Computed values

Compound; Symmetry; Case; Theory; Remark; Result
CsCrTe2; R-3m, rhombohedral; -; HSEsol; -; "hole effective mass mh* harmonically averaged over directions 0.342 m_0; maximum spin magnetic moment on a single atom 3.531 μB"
Mg2Sc2Cu (110); I4/mmm, tetragonal; film 9.2 angstroms in thickness; r2SCAN meta-GGA; -; surface formation energy 1.13 J m-2
MnGaGe; P4/nmm, tetragonal; In atom occupying a Ge lattice site, site fraction 1/8; BEEF-vdW; -; "density of states within about 0.4 eV of the Fermi energy 0.572 states/eV per atom; spin polarization P close to the Fermi level 1.25 %; maximum spin magnetic moment on a single atom 2.495 μB"
Tl2ZrCl4Br2; C2/m; -; DFT (PBEsol); without LO-TO splitting; highest Γ-point phonon frequency 304 cm-1
LuVO3; Pnma; (001) surface, 7.7 Å film; HSE06 hybrid DFT; -; total magnetic moment per atom 0.40 μB per atom
AuIn2; Fm-3m, cubic; Ti atom occupying an In lattice site, site fraction 1/16; HSE06 hybrid DFT; doubtful: it includes the strain energy of another functional's geometry; ΔE_sub 0.60 eV
Fe3Co3Pd; I4mm, tetragonal; -; DFT (PBEsol); -; total magnetic moment per atom 1.91 μB per atom
Co3PtAl4; P4/mmm, tetragonal; Ge atom occupying an Al lattice site, site fraction 1/16; DFT (PBEsol); -; density of states within about 0.4 eV of the Fermi energy 0.486 states/eV per atom
ZrTiGeSi3 (100); C2, monoclinic; film 4.3 angstroms in thickness; r2SCAN+rVV10; -; workfunction 4.05 eV
Ge3Te4; R-3m, rhombohedral; Pb atom occupying a Ge lattice site (site 1 of 2), site fraction 1/12; HSE06 hybrid DFT; doubtful: it includes the strain energy of another functional's geometry; ΔE_sub -0.14 eV
HfZr4NbN6; P3m1, trigonal; neutral N monovacancy (site 1 of 6), 36-atom simulation cell, with respect to the elemental phases; r2SCAN meta-GGA; -; formation energy E_f 3.60 eV
In5AlP4Sb2; P3m1, trigonal; As atom occupying a Sb lattice site (site 1 of 2), site fraction 1/6; r2SCAN meta-GGA; -; "cell parameter a 4.252 Å; lattice parameter c 21.00 Å; ⟨d⟩ from the doped site to its 4 NNs 2.598 Å; volume change per atom -1.268 %"